GaN(10-10) slab with a single H adsorbed on every top-layer N and a single NH2 on every top-layer Ga, gain peak (mostly the antisymmetric C-H stretch of CH3 bonded to Si) in the infrared difference spectrum (after less before, reacting groups only, field normal to the surface, 20 cm-1 line width) of the step N-H* + SiMe3(NMe2) → N-SiMe3* + HNMe2, in-plane cell area of 1.0 nm² by r2SCAN+rVV10 (remark: the product may have lower forms) => harmonic vibrational wavenumber ν̃ 3086 1/cm
corundum (aluminum oxide), gold interstitial defect, at the lowest point of the migration energy curve by GGA-PBEsol (remark: not checked against measurements) => lowest eigenvalue of the elastic dipole tensor in charge state +1, with the Fermi level at the VBM (positive for lattice expansion) 27.1 eV, intermediate principal value of the elastic dipole tensor (positive = expansive) for charge state +1, Fermi level at the VBM 31.1 eV, maximum principal elastic dipole, charge +1, EF − E_VBM = 0 (positive for expansion) 48.0 eV
(100)-oriented Si slab with a 2×1 reconstruction and every dimer atom singly terminated by H, recoil ejection of SiH from the surface, kick 50° from the outward normal at a random open azimuth to the group SiH as a whole, which has 3 Si-Si bonds to the surface and whose Si lies 1.39 Å below the highest atom, 1.18 nm² cell at 0 K, one trajectory after a recoil of 10.14 eV, the departing fragment being the kicked atoms with any ligands that hung on them, less any that have broken away by r2SCAN molecular dynamics => normal kinetic energy of the departing fragment at 155.13 fs 0.06 eV, normal kinetic energy of the departing fragment at 259.48 fs 0.07 eV
Fe_3/W2N(001), tetragonal β-Mo2N prototype, unterminated, lowest-energy isomer located, incl. any surface reaction by RPBE (remark: the same calculation in r2SCAN+rVV10 missed its lab check; it reacts with the surface, and a lower structure may well be missing; its magnetic state differs between methods; the surface is metastable, as it has a lower form) => binding energy per atom relative to isolated adatoms (positive = bound) 0.06 eV, energy per metal atom referenced to the bulk phase of the metal -0.11 eV, energy released per atom on forming the adsorbed cluster from free gas-phase atoms (positive if exothermic) 4.38 eV
Al7InN8 [Cm, no. 8], substitutional iridium impurity at the indium site, chemically ordered alloy by r2SCAN with HSE06 band edges => zero-phonon line for hole capture in charge state 0 2.44 eV, relaxation energy for hole capture in charge state 0 0.63 eV, avg. phonon energy (h⁺ capture at q = 0) 78 meV, lower bound on the Huang–Rhys factor S for hole capture in charge state 0 8.1, classical energy barrier for hole capture by multiphonon emission at charge 0 1.29 eV, emission linewidth at room temperature for hole capture by the 0 charge state 0.55 eV
niobium monocarbide [Fm-3m, no. 225], rhodium interstitial defect by RPBE on r2SCAN geometries (remark: not checked against measurements; the ideal crystal is unstable in this method) => dissolution energy of Rh, referenced to bulk Rh 6.75 eV
aluminum nitride, substitutional silicon impurity at the aluminum site paired with a substitutional calcium impurity at the aluminum site, charge +1, spin 1/2, about C1 symmetry, nucleus: Al with 4 N at 1.86 to 1.94 Å, 1.94 Å from the atom with the most spin by r2SCAN on HSE06 geometries => aluminum-27 nuclear quadrupole coupling eQV_zz/h 8.52 MHz, net unpaired spin inside the atomic Voronoi polyhedron -0.003 electrons
(101) face of α-cristobalite (SiO2) bearing 4.9 single silanols (≡Si–OH) per square nanometre, reaction OH* + NH3 → NH2* + H2O (surface group's replacement), in-plane supercell area of 1.63 nm² by transition-state theory on HSE06-D3(BJ)//r2SCAN+rVV10 with a CCSD(T) cluster correction (remark: not checked against measurements; a higher saddle may lie on the way) => log10 of the number of barrier crossings per second per free site from the gas at 1 Torr and 100 °C -15.3, log10 of the number of barrier crossings per second per free site from the gas at 1 Torr and 200 °C -11.8, log10 of the number of barrier crossings per second per free site from the gas at 1 Torr and 300 °C -9.5, log10 of the number of barrier crossings per second per free site from the gas at 1 Torr and 400 °C -7.8, log10(kf/s⁻¹) at 100 °C starting from the adsorbed pre-reaction complex -14.1, log10(kf/s⁻¹) at 200 °C starting from the adsorbed pre-reaction complex -8.8